First-principles data

1. ZrNb<sub>3</sub>C<sub>4</sub> (R-3m): rev-vdW-DF2 density of states within about 0.4 eV of the Fermi level 0.337 states/eV per atom
2. GeSiN<sub>2</sub>O (010) (Cm), t<sub>film</sub> = 9.0 Å: PBE+D3 ionization energy 6.53 eV
3. Li3N (P6/mmm), (10-10) surface, 9.4 Å film: DFT-PBE ionization energy 2.79 eV
4. L1₂-ordered AgPd<sub>3</sub>: DFT-PBE bulk modulus 143 GPa
5. ZrN, (10-10) thin film, thickness ~8 Å, V replacing the outermost Zr atoms: DFT-r2SCAN magnetic moment 0.40 μB per atom
6. B2 CoFe (Pm-3m): PW91 largest spin moment on one atom 2.790 μB; vs lab value: ordered moment 2.9 μB (for Fe)
7. TiO<sub>2</sub> (001) (Pnma), t<sub>film</sub> = 4.5 Å: DFT-PBE mean distance to the nearest neighbour 1.869 Å, distance between the film's outermost nuclei 3.216 Å, shortest distance between two atoms 1.817 Å
8. CsRbGa<sub>2</sub>S<sub>4</sub> (100) (C2), t<sub>film</sub> = 14.1 Å: DFT-PBE surface energy 0.15 J/m²
9. HgSe (R3m), As<sub>Se</sub> center, -1.2% (111) epitaxial strain, dopant fraction 1/16: AM05 substitution energy 1.04 eV
10. baddeleyite-type HfO<sub>2</sub> (001), t<sub>film</sub> = 7.9 Å: r²SCAN+D3(BJ) electron affinity 2.78 eV; vs lab value: HfO2 (phase not stated): electron affinity 2.7 eV
11. monoclinic Li<sub>2</sub>CO<sub>3</sub>, neutral V<sub>O</sub> center (3-fold site), vs. pure elements, 36 atoms/cell: DFT-PBE formation energy 4.88 eV
12. HfTiO4 (Pmn21), (100) surface, 3.9 Å film: HSEsol electron affinity 2.86 eV
13. InAl<sub>2</sub>AsSb<sub>2</sub> (I-4m2), neutral In<sub>i</sub> center, vs. pure elements, 30 atoms/cell: WC (remark: doubtful: it includes the strain energy of another functional's geometry) formation energy 2.41 eV
14. Hf3Ge2SiN8 (C2/m): DFT-r2SCAN (remark: doubtful) hole mass (harmonic mean over directions) 0.685 m_e
15. YNbO<sub>4</sub> (P2<sub>1</sub>): DFT-PBE formation energy -3.07 eV per atom
16. HfPtSe<sub>4</sub> (C2/m), two-dimensional crystal, 2L: PBE+D3(BJ) mean distance to the nearest neighbour 2.573 Å, height between the outermost atoms 9.469 Å, mean spacing of the layers 5.962 Å